{"compound": "SnPbO2", "space_group": "Pbcm", "system": "2 + 2 superlattice", "method": "rev-vdW-DF2", "computed bandgap [eV]": 1.52}
{"compound": "MoWPt4Pd4", "space_group": "P2/m", "system": "1 + 1 superlattice", "method": "r2SCAN", "computed bandgap [eV]": 0.00}
{"compound": "tetragonal As1 B2 P1", "space_group": "P-4m2", "system": "periodic 3/3 multilayer", "method": "HSE06", "computed bandgap [eV]": 1.51}
{"compound": "CaZnOS", "space_group": "P63mc", "method": "LAK", "computed bandgap [eV]": 3.71, "experiment": "band gap = 3.7 eV (hexagonal)"}
{"compound": "monoclinic S1 Se3 Sn1 Zr1", "space_group": "Cm", "method": "rVV10", "computed bandgap [eV]": 0.00}
{"compound": "monoclinic Ba3 Ca4 Si2 Sn2 Sr1", "space_group": "Pm", "system": "periodic 1/1 multilayer", "method": "HSEsol", "computed bandgap [eV]": 0.65}
{"compound": "tetragonal Co1 Fe4 Mn1 Ni2 Pt4", "space_group": "P4mm", "system": "periodic 2/2 multilayer", "method": "r2SCAN", "computed bandgap [eV]": 0.00}
{"compound": "ScHBr2", "space_group": "P63/mmc", "method": "HSE06+D3(BJ)", "computed bandgap [eV]": 3.54}
{"compound": "tetragonal O2 Sn1", "space_group": "P42/nmc", "method": "RS-DDH", "computed bandgap [eV]": 2.87, "experiment": "O2 Sn1 (P42/mnm): band gap = 3.6 eV (n-type)"}
{"compound": "ScTaIr2Sb2", "space_group": "Pmn21", "method": "HSE06", "computed bandgap [eV]": 1.33}
{"compound": "Ga1 Se1", "system": "two-dimensional crystal, bilayer, one layer rotated by 180°, Se over deeper-lying Se", "method": "HSEsol", "computed bandgap [eV]": 2.21}
{"compound": "orthorhombic Ge1 Mg2 O6 Sn1", "space_group": "Amm2", "system": "periodic 2/2 multilayer", "method": "evGW0@r2SCAN", "computed bandgap [eV]": 4.79}